Simulation summary

Task: estimate the HSE06 hybrid DFT result for Ga2SbP (I-42d).
Answer: hole Fermi surface complexity factor (HSE06) 0.9, HSE06 hole effective mass along the lightest direction 0.29 m_0, maximum effective mass of holes over all directions with the HSE06 hybrid functional 0.44 m_0, minimum same-k energy spacing between the topmost valence band and the next near the valence band maximum in HSE06 0.08 eV, assured hole Fermi surface complexity factor (HSE06) 0.9 and assured m*_DOS,h (HSE06) 0.35 m_0

Task: estimate the HSE06 hybrid DFT result for wurtz-kesterite CZSiS.
Answer: hole Fermi surface complexity factor (HSE06) 1.3, HSE06 hole effective mass along the lightest direction 1.28 m_0, maximum effective mass of holes over all directions with the HSE06 hybrid functional 2.13 m_0, minimum same-k energy spacing between the topmost valence band and the next near the valence band maximum in HSE06 0.03 eV, assured hole Fermi surface complexity factor (HSE06) 1.0 and assured m*_DOS,h (HSE06) 1.22 m_0

Task: estimate the HSE06 hybrid DFT result for RuSbS (P21/c).
Answer: hole Fermi surface complexity factor (HSE06) 2.1, HSE06 hole effective mass along the lightest direction 0.42 m_0, maximum effective mass of holes over all directions with the HSE06 hybrid functional 1.61 m_0, minimum same-k energy spacing between the topmost valence band and the next near the valence band maximum in HSE06 0.05 eV, assured hole Fermi surface complexity factor (HSE06) 2.1 and assured m*_DOS,h (HSE06) 1.06 m_0

Task: estimate the HSE06 hybrid DFT result for BeGeAsP (Cc).
Answer: hole Fermi surface complexity factor (HSE06) 1.3, HSE06 hole effective mass along the lightest direction 0.17 m_0, maximum effective mass of holes over all directions with the HSE06 hybrid functional 0.87 m_0, minimum same-k energy spacing between the topmost valence band and the next near the valence band maximum in HSE06 0.04 eV, assured hole Fermi surface complexity factor (HSE06) 1.3 and assured m*_DOS,h (HSE06) 0.39 m_0

Task: estimate the HSE06 hybrid DFT result for Ba2YAlTe5 (Cmc21).
Answer: hole Fermi surface complexity factor (HSE06) 0.9, HSE06 hole effective mass along the lightest direction 0.32 m_0, maximum effective mass of holes over all directions with the HSE06 hybrid functional 0.95 m_0, minimum same-k energy spacing between the topmost valence band and the next near the valence band maximum in HSE06 0.06 eV, assured hole Fermi surface complexity factor (HSE06) 0.9 and assured m*_DOS,h (HSE06) 0.52 m_0

Task: estimate the HSE06 hybrid DFT result for Sr2CdSbP (Cmc21).
Answer: hole Fermi surface complexity factor (HSE06) 1.4, HSE06 hole effective mass along the lightest direction 0.22 m_0, maximum effective mass of holes over all directions with the HSE06 hybrid functional 1.55 m_0, minimum same-k energy spacing between the topmost valence band and the next near the valence band maximum in HSE06 0.18 eV, assured hole Fermi surface complexity factor (HSE06) 1.4 and assured m*_DOS,h (HSE06) 0.61 m_0

Q: What does HSE06 hybrid DFT give for CdZnTe2 (I-42d)?
A: The hole Fermi surface complexity factor (HSE06) is 1.6, the HSE06 hole effective mass along the lightest direction is 0.50 m_0, the maximum effective mass of holes over all directions with the HSE06 hybrid functional is 0.51 m_0, the minimum same-k energy spacing between the topmost valence band and the next near the valence band maximum in HSE06 is 0.01 eV, the assured hole Fermi surface complexity factor (HSE06) is 1.6 and the assured m*_DOS,h (HSE06) is 0.70 m_0.

Task: estimate the HSE06 hybrid DFT result for Sc2TeSe2 (Immm).
Answer: hole Fermi surface complexity factor (HSE06) 1.1, HSE06 hole effective mass along the lightest direction 0.16 m_0, maximum effective mass of holes over all directions with the HSE06 hybrid functional 0.51 m_0, minimum same-k energy spacing between the topmost valence band and the next near the valence band maximum in HSE06 0.20 eV, assured hole Fermi surface complexity factor (HSE06) 1.1 and assured m*_DOS,h (HSE06) 0.30 m_0